DFT results

According to r2SCAN+rVV10, a C atom (in C4H11NSi; bonded to 2 H, N and C, and to Mo of the surface) of reacted SiH3(NEt2) (split into C4H11NSi (on Mo) and 2 × H (on Mo)) on uncovered (110) face of molybdenum (coverage 0.89 per nm²) (remark: other products may be lower) has a C-H bond length (min) of 1.10 Å, a longest C-H bond distance of 1.12 Å, an internuclear distance of the carbon-nitrogen bond of 1.47 Å, a C–C bond length of 1.54 Å, an adsorbate–substrate bond distance d(C–Mo) of 2.58 Å and a Δz above the uppermost heavy atom of the adsorbate-free surface of 2.5 Å.

According to DFT-r2SCAN, an O atom (bonded to 1 In and 3 Ga; 2.92 Å from the defect) at an O vacancy holding two H (charge +2; as one H on metal and a hydroxyl; the missing O was bonded to 1 In, 1 Ga and 1 Zn; nearest metals Ga at 2.0 Å, In at 2.2 Å, Zn at 2.2 Å, Ga at 3.2 Å and Ga at 3.8 Å) in a-InGaZnO (In:Ga:Zn = 1:4:1) (remark: such values missed their lab check; a learned potential made the glass) has a NQCC C_Q for ¹⁷O of 2.33 MHz and an asymmetry parameter η of the electric field gradient tensor of 0.28.